{"formula": "K₂MnH₆", "sg": "Fm3̄m, #225", "xc": "PBEsol", "remark": "doubtful", "direction-averaged hole mass m_h (harmonic mean) [m_e]": 2.909}
{"formula": "La₃IrPt", "sg": "C2/m, #12", "case": "(110) facet, 8.2 Å thin film", "xc": "HSE06", "workfunction [eV]": 2.81}
{"formula": "La₂Rh₂Zn", "sg": "C2/c, #15", "xc": "PBEsol", "remark": "without LO-TO splitting", "highest-frequency Γ mode without LO–TO splitting [1/cm]": 216}
{"formula": "LaAuS₂", "sg": "C2/m, #12", "xc": "HSE03", "theoretical bandgap [eV]": 2.30}